compound, symmetry, case, theory, remark, result
4H-carborundum, -, "pair made of an As-on-Si substitution and the Si vacancy (As_Si–V_Si), 4H polytype, charge -2, spin 1/2, on the quasi-cubic site of Si and the quasi-cubic site of Si, about C1 symmetry, nucleus: C with 3 Si at 1.78 Å, 3.38 Å from the atom with the most spin", HSE06, -, carbon-13 contact hyperfine coupling 19.7 MHz; b(¹³C) (where A∥ = a + 2b) 9.21 MHz; integrated spin magnetization in the atom's Voronoi volume 0.095 electrons; PAW-sphere s spin population of the atom 0.004 electrons; Np↑ − Np↓ in the atom's PAW sphere 0.051 electrons
C, Fd-3m, "Cu on C's site, charge -2, spin 1/2, about Cs symmetry, nucleus: C with 4 C at 1.53 to 1.55 Å, 3.87 Å from the atom with the most spin, mean of 2 alike", r2SCAN on HSE06 geometries, in a test radical the isotropic part was over 25% off the all-electron value, carbon-13 contact hyperfine coupling 17.8 MHz; b(¹³C) (where A∥ = a + 2b) 1.73 MHz